First-principles data

Calculations on an O atom (bonded to 1 In, 1 Ga and 2 Zn; 3.41 Å from the defect) at interstitial H (charge -1; as a hydroxyl; nearest metals Zn at 2.6 Å, Zn at 2.6 Å, Ga at 2.6 Å, Ga at 2.6 Å and In at 2.9 Å) in amorphous oxide with a metal composition of In:Ga:Zn = 1:1:2 with LAK on r2SCAN geometries (remark: such values missed their lab check; a learned potential made the glass; metals trap two of the electrons, and in HSE06 such forms are almost never as stable as charge +1; includes a lasting rearrangement of the glass) yield a C_Q(¹⁷O) of 3.62 MHz. Calculations on a V_C-Si_C pair in 4H-silicon carbide (4H polytype, charge -1, spin 1/2, on the quasi-cubic site of C and the quasi-cubic site of C, about C1 symmetry, nucleus: C with 4 Si at 1.87 to 1.96 Å, 4.64 Å from the atom with the most spin, mean of 2 alike) with r2SCAN on HSE06 geometries yield a spin density integrated over the atom's Voronoi cell of 0.061 electrons. With LAK on r2SCAN geometries, we obtain for InGaZnO4 (R3m) with Be on 6.25% of the Zn sites (7.7×10²⁰ cm⁻³) (crystal with Ga and Zn in separate layers, periodic array of neutral dopants, at the undoped r2SCAN lattice, no spin-orbit coupling) (remark: not checked against measurements) a host-core-aligned shift of the valence band maximum (VBM) with doping of -0.033 eV, a spectral weight retained by the valence band edge of 88 %, a fraction of the valence band edge state on beryllium of 0.1 %, a doping-induced conduction band edge shift (aligned at the host cores) of 0.005 eV, a spectral weight retained by the conduction band edge of 100 % and a Be character of the CBM of 0.3 %. Calculations on F on O's site in amorphous In-Ga-Zn oxide (In:Ga:Zn = 3:1:2) with hybrid DFT (HSE06) (remark: a learned potential made the glass; not checked against measurements; the sites that gave a value needn't be typical) yield a std. dev. of ΔEr among sites (O vacancy filling, reactant ½F2, charge state 0 to +1, Fermi level at the CB minimum) of 0.51 eV and a std. dev. of ΔEr among sites (O vacancy filling, reactant ½F2, charge state +2 to +1, Fermi level at the CB minimum) of 0.52 eV. With r2SCAN+rVV10, we obtain for a rutile TiO2 supercell (8 formula units) containing 1 oxygen vacancy and 2 In substituting for Ti (zero-stress geometry, most favorable configuration found, SG Imm2) (remark: not checked against measurements) an O weight at the valence band maximum (VBM) of 0.99, a titanium character of the conduction-band-edge states of 0.77, an indium character of the conduction-band-edge states of 0.14 and an oxygen character of the conduction-band-edge states of 0.09. With r2SCAN+rVV10//rev-vdW-DF2, we obtain for CCCCC(ads) → CCC(ads) + C2(ads) on γ-TiAl(110) with Al termination (remark: the same calculation in rev-vdW-DF2 missed its lab check; the saddle has no imaginary mode on a rigid slab; the barrier may be too low, as DFT didn't follow the whole path; the slab's lower magnetic state isn't used) an ETS − EIS, with the adsorbed reactant as initial state of 1.36 eV. Calculations on polar orthorhombic (Pca21) HfO2 with Ce on 6.25% of the cation sites (clamped to the polar phase's (111) plane at 0% biaxial strain, in its own lowest orientation, one quasi-random Hf30Ce2O64 cell) with HSE06 on r2SCAN+rVV10 geometries (remark: not checked against measurements) yield a film energy relative to the polar orthorhombic phase (Pca2_1) film of 0.0 meV per formula unit. With binary-encounter-Bethe (BEB) theory on Hartree-Fock orbitals with an ωB97M-V threshold, we obtain for gaseous IrOI (name: iodooxoiridium) (remark: not checked against measurements; its ionization threshold is unsure; Hartree-Fock's electronic state may differ from DFT's; a ground state's spin is unsure; spin-contaminated) an electron-impact ionization rate constant (Maxwellian EEDF, Te = 2 eV) of 3.8e-16 m³/s, an electron-impact ionization rate constant (Maxwellian EEDF, Te = 3 eV) of 2.9e-15 m³/s, an electron-impact ionization rate constant (Maxwellian EEDF, Te = 5 eV) of 1.8e-14 m³/s and an electron-impact ionization rate constant (Maxwellian EEDF, Te = 10 eV) of 8.4e-14 m³/s. With a collision-limit estimate on PBE0-D3(BJ), we obtain for the gas-phase reaction TiCl3(NEt2) → TiCl3 + NEt2 (remark: not checked against measurements) a log10 of an upper bound on the high-pressure rate constant in s⁻¹ at 200 °C of -12.6, a log10 of an upper bound on the high-pressure rate constant in s⁻¹ at 300 °C of -7.0 and a log10 of an upper bound on the high-pressure rate constant in s⁻¹ at 400 °C of -3.1. With DFT (PBEsol), we obtain for Cl at the fcc Cu Σ5 (310)[001] symmetric tilt GB (one solute per 0.81 nm² of boundary area) (remark: the same calculation in r2SCAN missed its lab check) a min E_seg vs. substitutional solute in bulk Cu (E_seg < 0: segregation favored) of -1.10 eV. Calculations on bond scission in adsorbed CHNH yielding CNH* + H* on the Si/Ti-terminated (131) plane of the C54 polymorph of TiSi2 (Miller indices for a < b < c) with optB88-vdW//rev-vdW-DF2 (remark: the same calculation in rev-vdW-DF2 missed its lab check) yield an ETS − EIS, with the adsorbed reactant as initial state of 0.86 eV. Calculations on Sn2Li5 (R-3m) (relaxed using the r2SCAN functional) with hybrid DFT (HSE06) yield a ρλ along the a axis at constant λ of 23.8 ×10⁻¹⁶ Ω m², a c-axis ρ₀λ figure of merit in the constant-mean-free-path approximation of 29.0 ×10⁻¹⁶ Ω m² and a ratio λ/⟨σ⟩ of mean free path to direction-averaged conductivity (constant λ) of 25.3 ×10⁻¹⁶ Ω m². With ωB97X-D3(BJ), we obtain for the transition state of the gas-phase reaction Hf(N(CH3)2)3Cp + cyclo[NHSiH2NHSiH2] → Hf(cyclo[NSiH2NHSiH2])(N(CH3)2)2Cp + HN(CH3)2 (singlet path; second reactant: a molecular model of a silazane ring of two Si; surface modeled: silicon nitride) a r(Hf–N) for the bond being broken of 2.26 Å, a bond order (Mayer) of the Hf–N bond undergoing cleavage of 0.61, a r(H–N) for the bond being broken of 1.19 Å, a bond order (Mayer) of the H–N bond undergoing cleavage of 0.51, a Hf-N distance (forming bond) of 2.42 Å and a Mayer bond order of the developing hafnium–nitrogen bond of 0.47. With DFT (PBEsol), we obtain for the C interstitial solute at the 86° (8 -9 1 5)/(4 -3 -1 -15) asymmetric GB in hcp-Ru (position 62 in the MLIP stability order of 84 sites (most stable = 1), coverage of 0.97 solute atoms per nm²) (remark: not checked against measurements) a segregation energy relative to the most stable bulk Ru site (negative = bound) of -0.03 eV. Calculations on RhCl(CO)2* + SiCl3* → Rh(CO)2* + SiCl4* on Si-terminated RhSi(011) (MnP-type, b < a < c) with harmonic transition-state theory on optB88-vdW//rev-vdW-DF2 (remark: the same calculation in rev-vdW-DF2 missed its lab check on barriers; the path may rise further; only an estimate, as no saddle converged) yield a log10 of the forward rate constant in s⁻¹ at 200 °C, per site at unit coverages of 7.4, a log10 of the forward rate constant in s⁻¹ at 300 °C, per site at unit coverages of 8.7, a log10 of the forward rate constant in s⁻¹ at 400 °C, per site at unit coverages of 9.6 and a log10 of the reverse rate constant in s⁻¹ at 300 °C, per site at unit coverages of 13.1. With r2SCAN+rVV10, we obtain for the reaction Hf-O + H2O → Hf-OH + H-O of one molecule with one Hf-O bond in non-crystalline HfO2 (at one Hf–O–Hf bridge of 113° chosen for a low-energy transition state and product, scissile bond 1.92 Å, 7 O around the attacked Hf, 2 Hf around the leaving O) (remark: a learned potential made the glass; other bonds change too; the attacked bond doesn't fully break) a change in zero-point energy from the isolated gas molecule and empty glass to the transition state of 0.00 eV and a reaction-energy zero-point correction ΔZPE (free gas and pristine glass as reference) of 0.11 eV.